At the HSE12 level, BaBiO3 (Pm-3m) shows an electronic DOS in a window of about ±0.2 eV centered on the Fermi energy of 0.123 states/eV per atom, a Hill-averaged shear modulus GH of 67.01 GPa, an E_Hill of 171.2 GPa, a c11 of 244.9 GPa, a c12 of 69.71 GPa and a c44 of 55.96 GPa.
At the MS1 level, Hf2InGe (P4/mmm) shows an electronic DOS in a window of about ±0.2 eV centered on the Fermi energy of 0.368 states/eV per atom and a Fermi-surface average of vF of 5.855 10⁵ m/s.
At the HSE06 level, Au2Ag2Ga (C2/c) shows an electronic DOS in a window of about ±0.2 eV centered on the Fermi energy of 0.262 states/eV per atom.
According to optB88-vdW, Sr2HfNbS6 (P4/mmm) has an electronic DOS in a window of about ±0.2 eV centered on the Fermi energy of 0.235 states/eV per atom.
At the r2SCAN level, FeIn (P6/mmm) (spins parallel) shows an electronic DOS in a window of about ±0.2 eV centered on the Fermi energy of 0.528 states/eV per atom, a spin polarisation near the Fermi level of -38.22 % and a maximum spin magnetic moment on a single atom of 2.586 Bohr magnetons.
According to PBEsol+SOC, CrTlF6 (R-3) has an electronic DOS in a window of about ±0.2 eV centered on the Fermi energy of 0.833 states/eV per atom, a maximum spin magnetic moment on a single atom of 1.050 Bohr magnetons and a maximum absolute site-resolved orbital moment m_orb of 0.078 Bohr magnetons.
According to AM05, Al (Im-3m) has an electronic DOS in a window of about ±0.2 eV centered on the Fermi energy of 0.413 states/eV per atom and a Fermi-surface average of vF of 16.02 10⁵ m/s.
According to rev-vdW-DF2, Al2B3N3As2 (R3m) (on the lattice of Al2B3N3P2) has an electronic DOS in a window of about ±0.2 eV centered on the Fermi energy of 0.132 states/eV per atom.
According to v2-sregTM, Hf3S4Te2 (P3m1) has an electronic DOS in a window of about ±0.2 eV centered on the Fermi energy of 0.228 states/eV per atom.
According to optB86b-vdW, Ti3Ag2 (I4/mmm) has an electronic DOS in a window of about ±0.2 eV centered on the Fermi energy of 1.061 states/eV per atom.
At the r2SCAN+rVV10 level, CrMoCN (P3m1) (+2% biaxial strain in the (0001) plane) shows an electronic DOS in a window of about ±0.2 eV centered on the Fermi energy of 0.527 states/eV per atom, a Fermi-surface average of vF of 3.854 10⁵ m/s, a strain-induced change in total energy of 15.48 meV/atom and a mean in-plane stress σ∥ (positive = tensile) of 13.17 GPa.
According to LDA, Fe2Rh3Pt2Ni (Pmm2) (on the lattice of Fe2Co3Pt2Ni) (remark: doubtful) has an electronic DOS in a window of about ±0.2 eV centered on the Fermi energy of 1.464 states/eV per atom.
According to r2SCAN, CrMn2Pt (Fm-3m) (remark: doubtful: the run may have ended in a false, metastable or unconverged electronic or spin state) has an electronic DOS in a window of about ±0.2 eV centered on the Fermi energy of 1.020 states/eV per atom, a Fermi-surface average of vF of 1.859 10⁵ m/s, a spin polarisation near the Fermi level of 52.80 %, a Hill-averaged shear modulus GH of 51.14 GPa, an E_Hill of 136.5 GPa and a c11 of 163.0 GPa.
At the OFR2 level, ScZrP2 (P4/mmm) shows an electronic DOS in a window of about ±0.2 eV centered on the Fermi energy of 0.340 states/eV per atom and a Fermi-surface average of vF of 7.024 10⁵ m/s.
According to PBEsol, LuGa2Al2 (I4/mmm) (+1% biaxial strain in the (001) plane) has an electronic DOS in a window of about ±0.2 eV centered on the Fermi energy of 0.401 states/eV per atom and a mean in-plane stress σ∥ (positive = tensile) of 1.289 GPa.
According to PBEsol, UBC (Cmcm) (+2.4% biaxial strain in the (001) plane, other dimensions held) has an electronic DOS in a window of about ±0.2 eV centered on the Fermi energy of 1.269 states/eV per atom, a strain-induced change in total energy of 23.77 meV/atom and a mean in-plane stress σ∥ (positive = tensile) of 12.79 GPa.